r2SCAN+SOC predicts that neutral Y on the In site (YIn) in YPd₉In₂ (P4/mmm, no. 123) (cell size N_atoms = 24) has an electronic DOS in a window of about ±0.4 eV centered on the Fermi energy of 0.577 states/eV per atom. DFT (PBEsol) predicts that SbAs₂Se₆ (C2/c, no. 15) has an electronic DOS in a window of about ±0.4 eV centered on the Fermi energy of 0.309 states/eV per atom, a G_Hill of 19.60 GPa, a VRH Young's modulus of 49.36 GPa, a νH of 0.259, a longitudinal acoustic velocity (polycrystalline average) of 3.248 km/s and a transverse sound velocity vt of the polycrystalline aggregate of 1.851 km/s. rVV10 gives Ni₂CuTe₄S₂ (Cm, no. 8) an electronic DOS in a window of about ±0.4 eV centered on the Fermi energy of 0.622 states/eV per atom. r2SCAN meta-GGA gives a neutral vacant vanadium site (Va_{V}) (site 2 of 3) in V₃W₃N₄ (P4mm, no. 99) (cell size N_atoms = 40) an electronic DOS in a window of about ±0.4 eV centered on the Fermi energy of 0.465 states/eV per atom. r2SCAN meta-GGA gives substitutional Se on the P site (SeP) in Y₂Rh₅P₂ (P4/mmm, no. 123) (1/8 substitution) an electronic DOS in a window of about ±0.4 eV centered on the Fermi energy of 0.435 states/eV per atom. DFT (PBEsol) gives W substituting for Nb in CaNb2Ru3 (P4/mmm) (1 in 8) an electronic DOS in a window of about ±0.4 eV centered on the Fermi energy of 0.824 states/eV per atom. MS-PBEl gives TiC (P6₃/mmc, no. 194) an electronic DOS in a window of about ±0.4 eV centered on the Fermi energy of 0.229 states/eV per atom. DFT (PBEsol) gives a neutral Ga-on-Co antisite in Zr4CoGa (P4/mcc) (24-atom cell) an electronic DOS in a window of about ±0.4 eV centered on the Fermi energy of 1.210 states/eV per atom. HSE06+D3(BJ) gives Sb₄As₂Te₃Se (Cm, no. 8) an electronic DOS in a window of about ±0.4 eV centered on the Fermi energy of 0.108 states/eV per atom. DFT (PBEsol) gives a neutral vacant La site (VLa) (next to 3 P and 3 Te) in La₈P₃NTe₄ (R3̄m, no. 166) (cell size N_atoms = 32) an electronic DOS in a window of about ±0.4 eV centered on the Fermi energy of 0.350 states/eV per atom. r2SCAN meta-GGA gives a neutral vacant Ge site (VGe) in Y₈PtGe₃Te₄ (R3̄m, no. 166) (cell size N_atoms = 32) an electronic DOS in a window of about ±0.4 eV centered on the Fermi energy of 0.491 states/eV per atom. HISS gives substitutional B on the C site (BC) in MgLa₂CoC (P4/mmm, no. 123) (1/6 substitution) an electronic DOS in a window of about ±0.4 eV centered on the Fermi energy of 0.485 states/eV per atom. DFT (PBEsol) gives Ta substituting for Ti (next to 4 Al and 8 Co) in Ti2NbCo6Al3 (Pmm2) (1 in 8) an electronic DOS in a window of about ±0.4 eV centered on the Fermi energy of 0.782 states/eV per atom. rMS-RPBEl predicts that Zr₃MoRu₂Si₃ (Cm, no. 8) has an electronic DOS in a window of about ±0.4 eV centered on the Fermi energy of 0.360 states/eV per atom. DFT (PBEsol) gives substitutional N on the O site (NO) (6-fold site) in Ca₁₀Bi₄O₃ (I4/mmm, no. 139) (1/6 substitution) (remark: doubtful) an electronic DOS in a window of about ±0.4 eV centered on the Fermi energy of 0.399 states/eV per atom. DFT (PBEsol) gives a neutral vacant O site (VO) (next to 1 Al and 1 Fe) in Sr₂FeAlO₆ (P4/mmm, no. 123) (cell size N_atoms = 40) an electronic DOS in a window of about ±0.4 eV centered on the Fermi energy of 0.195 states/eV per atom, a spin polarisation near the Fermi level of -5.09 % and a maximum site-projected spin moment of 2.584 μB.